Q: What does r2SCAN+rVV10 on rescaled r2SCAN geometries give for interstitial He in Ti2N (P42/mnm) (under 1 bar of He, if no compound forms) (remark: not checked against measurements)?
A: The log10 of the equilibrium concentration of dissolved He in atoms per host atom at 100 °C is -48.1, the log10 of the equilibrium concentration of dissolved He in atoms per host atom at 400 °C is -29.2 and the log10 of the equilibrium concentration of dissolved He in atoms per host atom at 800 °C is -20.4.

Task: estimate the RPBE on rescaled r2SCAN geometries result for the point defect He(i) in cubic Pd (Fm-3m) (in a 1 bar helium atmosphere, barring compound formation) (remark: not checked against measurements; run without spin, though r2SCAN would give the crystal moments).
Answer: log10 of the equilibrium concentration of dissolved He in atoms per host atom at 100 °C -56.5, log10 of the equilibrium concentration of dissolved He in atoms per host atom at 400 °C -33.5 and log10 of the equilibrium concentration of dissolved He in atoms per host atom at 800 °C -22.7